DFT results

crystal  system  functional  remark  ionization potential [eV]
cobalt dichloride  ultrathin sheet  HSEsol  -  8.15
germanium(II) telluride  ultrathin sheet  DFT-PBEsol  -  4.06
Mo2SSe3  ultrathin sheet, uniaxial strain of +4% parallel to the shortest primitive vector, no Poisson relaxation  hybrid DFT (HSE06)  doubtful  5.78
antimony(III) iodide  ultrathin sheet, biaxial in-plane strain ε = +0.8%  DFT-PBEsol  -  6.14
H2ZnO2  ultrathin sheet, biaxial in-plane strain ε = +2%  hybrid DFT (HSE06)  -  5.14
Sb4S3SeTe2  sheet, +2.4% uniaxial strain in its plane, at right angles to a shortest lattice vector, other dimensions held  HSE06@PBE  doubtful  5.40
potassium fluoride  ultrathin sheet  DFT-PBEsol  -  5.98
WSSe  ultrathin sheet  DFT (r2SCAN)  -  5.56
W2SeTe3  ultrathin sheet, biaxial in-plane strain ε = +1.5%  DFT-PBEsol  doubtful  4.58
SnSb2Te4  ultrathin sheet, biaxial in-plane strain ε = +1.2%  DFT-PBE  -  5.03
Hf2TiS6  sheet  rev-vdW-DF2  -  6.27
Mo3S5Se  sheet  TPSS  doubtful  5.70
cuprous iodide  ultrathin sheet, +3% in-plane uniaxial strain perpendicular to the shortest lattice vector, other dimensions fixed  DFT-PBE  -  4.76
BiSbTe3  sheet, +0.5% biaxial strain in its plane  DFT-PBEsol  -  5.17
SnGeS2Se2  ultrathin sheet  HSE06@PBE  -  6.35
Hf3S4Se2  ultrathin sheet, uniaxial strain of -0.5% in the sheet plane, transverse to the shortest primitive vector  PBE0@PBE  -  6.81